{"formula": "gaseous S2⁺", "case": "doublet, cation of: disulfur", "xc": "ωB97X-D3(BJ)", "Hirshfeld charge on each S atom [e]": 0.50, "Hirshfeld spin population on each S atom": 0.50}